Calculated properties

InTaVO6 in C2/c, no. 15 by r2SCAN+U → B0 181 GPa